Computed values

GaBNP (No. 156), biaxially strained by +1.5% in the (0001) plane by DFT (PBEsol) => bulk modulus 150 GPa
NiCuAl (No. 156) by EAM (force field) (remark: doubtful: it relaxed to a cell whose proportions differ from the given one's by over 8%) => bulk modulus 67 GPa
ordered In<sub>0.75</sub>Ga<sub>0.25</sub>Sb (No. 215) by DFT (PBEsol) => bulk modulus 45 GPa
ordered ZnS<sub>0.5</sub>Se<sub>0.5</sub> (No. 115), biaxially strained by +4.5% in the (001) plane by DFT (PBEsol) => bulk modulus 62 GPa
ScInAlN3 (P3m1) by DFT (PBEsol) => bulk modulus 213 GPa
TiSiC<sub>2</sub> (No. 115) by PET-MAD-S 1.6 (machine-learned potential) => bulk modulus 189 GPa
W<sub>3</sub>Ni (No. 221) by DFT-LDA => bulk modulus 308 GPa
NbRe<sub>2</sub> (No. 164) by r2SCAN meta-GGA => bulk modulus 309 GPa